DFT results

2H-MoTe₂ (space group P63/mmc) with As replacing 1.56% of the Te atoms (4.1×10²⁰ cm⁻³), layered bulk, q = 0 dopants in a periodic supercell, cell fixed at the host r2SCAN+rVV10 lattice, dopant site 3m; r2SCAN+rVV10 (remark: not checked against measurements); average bond length around As: 2.533 Å; displacement of the As atom from its ideal lattice site: 0.23 Å; net magnetic moment per dopant: 0.39 μ_B; mean nearest-neighbour distance at the substitution site in the pristine host: 2.722 Å